[PBEsol ΔSCF on r2SCAN+rVV10 geometries] uncovered (111) face of iridium, surface Ir atom (bonded to 9 Ir, and to N and Hf of the adsorbate; 0.2 Å above the adsorbate-free surface's top heavy atom; one of 2 alike) beside the adsorbed product of the step Hf(NMe2)4 → Hf(NMe2)3* + NMe2*, coverage 0.98 per nm² (remark: its lab check passed, but had no case like this; the product may have lower forms): Ir 4f7/2 binding energy (referenced to the Fermi level, calibrated to one measured line) = 60.63 eV, XPS chemical shift of Ir 4f7/2 from the substrate component = -0.18 eV